Within DFT (PBEsol), a neutral chlorine vacancy (V_Cl) (site 1 of 2) in KLaIn2Cl6 (space group R3) (30-atom cell) is found to have a net μ_spin per cell of 1 μB and a highest spin magnetic moment among all atomic sites of 0.159 μB.
Within r2SCAN meta-GGA, Li substituting for Cu in CuSiO3 (space group Pmma) (1 in 8) (remark: not the ground state) is found to have a net μ_spin per cell of 6 μB and a highest spin magnetic moment among all atomic sites of 0.695 μB.
Within DFT-LDA, a substitutional bismuth impurity at the tin site (Bi_Sn) in SnGaF5 (space group C2/c) (1 in 4) is found to have a net μ_spin per cell of 1 μB and a highest spin magnetic moment among all atomic sites of 0.335 μB.
A substitutional beryllium impurity at the tin site (Be_Sn) in Cu2ZnSnS4 (space group I-42m) (1 in 4) was studied in r2SCAN meta-GGA (remark: doubtful: the moment doesn't fit the electron count, so bands are partly filled on this k-mesh), where its net μ_spin per cell equals 0.735 μB and its highest spin magnetic moment among all atomic sites equals 0.052 μB.
Within DFT (PBEsol), a substitutional germanium impurity at the bismuth site (Ge_Bi) in BiAlO3 (space group P4mm) (1 in 8) (remark: doubtful: the cell isn't fully relaxed) is found to have a net μ_spin per cell of 0.926 μB and a highest spin magnetic moment among all atomic sites of 0.178 μB.
A neutral barium vacancy (V_Ba) in BaMnPtO6 (space group P312) (54-atom cell) was studied in r2SCAN meta-GGA, where its net μ_spin per cell equals 4 μB and its highest spin magnetic moment among all atomic sites equals 2.356 μB.
Within r2SCAN+rVV10, a substitutional titanium impurity at the strontium site (Ti_Sr) (10-fold site) in palmierite-type Sr3V2O8 (1 in 6) is found to have a net μ_spin per cell of 2 μB and a highest spin magnetic moment among all atomic sites of 1.347 μB.
Within r2SCAN meta-GGA, a substitutional platinum impurity at the copper site (Pt_Cu) in CuPS3 (space group P42/mnm) (12.5% Pt) is found to have a net μ_spin per cell of 1 μB and a highest spin magnetic moment among all atomic sites of 0.341 μB.
A substitutional potassium impurity at the barium site (K_Ba) in BaGd2PdO5 (space group P4/mbm) (1 in 4) was studied in r2SCAN meta-GGA, where its net μ_spin per cell equals 55 μB and its highest spin magnetic moment among all atomic sites equals 6.907 μB.
Within rev-vdW-DF2, a neutral Li interstitial in Be2HgZnS4 (space group Cm) (32-atom cell) is found to have a net μ_spin per cell of 0.925 μB and a highest spin magnetic moment among all atomic sites of 0.205 μB.
Within r2SCAN meta-GGA, a neutral antimony vacancy (V_Sb) (site 1 of 2) in Al8PAs5Sb2 (space group Cm) (48-atom cell) is found to have a net μ_spin per cell of 1 μB and a highest spin magnetic moment among all atomic sites of 0.144 μB.
A substitutional molybdenum impurity at the silicon site (Mo_Si) (site 5 of 5) in 15R-SiC (2.86% Mo) was studied in DFT (PBEsol), where its net μ_spin per cell equals 2 μB and its highest spin magnetic moment among all atomic sites equals 0.980 μB.
A substitutional zinc impurity at the copper site (Zn_Cu) (site 2 of 2) in BaSrCu (space group P1) (1 in 12) was studied in DFT-LDA (remark: doubtful: a missing or small moment may come from starting with too little spin, or none), where its net μ_spin per cell equals 0.000 μB and its highest spin magnetic moment among all atomic sites equals 0.000 μB.
Within DFT (PBEsol), a neutral iron vacancy (V_Fe) in FeCo3Si4 (space group R3) (32-atom cell) (remark: doubtful) is found to have a net μ_spin per cell of 1.258 μB.
Neutral magnesium on the gallium site (Mg_Ga) (4-fold site) in MgZnGa4O8 (space group C2/m) (28-atom cell) was studied in DFT (PBEsol), where its net μ_spin per cell equals 1 μB and its highest spin magnetic moment among all atomic sites equals 0.166 μB.
Within DFT (PBEsol), a substitutional phosphorus impurity at the oxygen site (P_O) (5-fold site) in Sr2ZrO4 (space group Pbam) (1 in 16) is found to have a net μ_spin per cell of 1 μB and a highest spin magnetic moment among all atomic sites of 0.512 μB.
Within OFR2, a substitutional cadmium impurity at the yttrium site (Cd_Y) in M'-YTaO4 (1 in 4) is found to have a net μ_spin per cell of 1 μB and a highest spin magnetic moment among all atomic sites of 0.137 μB.
A substitutional cadmium impurity at the magnesium site (Cd_Mg) in EuMg2H6 (space group P4/mmm) (1 in 8) was studied in DFT (PBEsol), where its net μ_spin per cell equals 27.96 μB and its highest spin magnetic moment among all atomic sites equals 6.649 μB.
Within r2SCAN+D3(BJ)-ATM, a substitutional indium impurity at the vanadium site (In_V) in zircon-type LuVO4 (1 in 6) is found to have a net μ_spin per cell of 2 μB and a highest spin magnetic moment among all atomic sites of 0.383 μB.
Ni substituting for Ir in NaBaIrH6 (space group F-43m) (1 in 4) was studied in PBEsol+SOC (remark: doubtful: the moment doesn't fit the electron count, so bands are partly filled on this k-mesh), where its net μ_spin per cell equals 0.847 μB, its highest spin magnetic moment among all atomic sites equals 0.256 μB and its highest atom-resolved orbital moment m_L in absolute value equals 0.013 μB.
A substitutional ruthenium impurity at the iron site (Ru_Fe) in BaFe2B2O7 (space group R32) (1 in 6) was studied in r2SCAN meta-GGA (remark: not the ground state), where its net μ_spin per cell equals 24 μB and its highest spin magnetic moment among all atomic sites equals 4.087 μB.
A substitutional arsenic impurity at the sulfur site (As_S) in Ba2SH2 (space group P-3m1) (1 in 6) was studied in DFT (PBEsol), where its net μ_spin per cell equals 1 μB.
A substitutional bromine impurity at the sulfur site (Br_S) (site 2 of 6) in Hg2Zn5S6Te (space group R3m) (1 in 18) was studied in HSE06 hybrid DFT (remark: doubtful), where its net μ_spin per cell equals 0.500 μB and its highest spin magnetic moment among all atomic sites equals 0.038 μB.
Within HLE17, a substitutional yttrium impurity at the strontium site (Y_Sr) in SrO2 (space group Cmcm) (1 in 12) is found to have a net μ_spin per cell of 0.957 μB and a highest spin magnetic moment among all atomic sites of 0.454 μB.
A substitutional antimony impurity at the tellurium site (Sb_Te) (site 4 of 6) in Cd6HgSeTe6 (space group R3m) (1 in 18) was studied in DFT (PBEsol) (remark: doubtful), where its net μ_spin per cell equals 0.490 μB and its highest spin magnetic moment among all atomic sites equals 0.064 μB.
A neutral Al vacancy (site 2 of 3) in InGaAl3N5 (space group Imm2) (50-atom cell) was studied in v2-sregTM, where its net μ_spin per cell equals 2.995 μB and its highest spin magnetic moment among all atomic sites equals 0.447 μB.
A substitutional manganese impurity at the rhodium site (Mn_Rh) in RuRhCo (space group P3m1) (1 in 9) was studied in r2SCAN meta-GGA (remark: doubtful), where its net μ_spin per cell equals 22.17 μB.
A substitutional niobium impurity at the lead site (Nb_Pb) in Ni2PbPtO6 (space group R3) (1 in 4) was studied in HSE06 hybrid DFT, where its net μ_spin per cell equals 0.003 μB and its highest spin magnetic moment among all atomic sites equals 1.701 μB.
A substitutional silicon impurity at the germanium site (Si_Ge) (site 1 of 8) in Y4FeGe8 (space group Pmm2) (1 in 16) was studied in r2SCAN meta-GGA (remark: doubtful: the cells may differ in a second way, such as a distortion that only some of them made, so their differences needn't come from the stated change), where its net μ_spin per cell equals 3.466 μB and its highest spin magnetic moment among all atomic sites equals 1.848 μB.
A substitutional tungsten impurity at the titanium site (W_Ti) in ilmenite NiTiO3 (1 in 8) was studied in r2SCAN meta-GGA (remark: not the ground state; doubtful), where its net μ_spin per cell equals 14 μB and its highest spin magnetic moment among all atomic sites equals 1.651 μB.
Within DFT-LDA, a substitutional silicon impurity at the arsenic site (Si_As) in In3Ga2P4As (space group I-4m2) (1 in 5) (remark: doubtful) is found to have a net μ_spin per cell of 0.052 μB and a highest spin magnetic moment among all atomic sites of 0.004 μB.
Within TM, In substituting for Si in GeSiO4 (space group I-4) (20% In) is found to have a net μ_spin per cell of 1 μB and a highest spin magnetic moment among all atomic sites of 0.154 μB.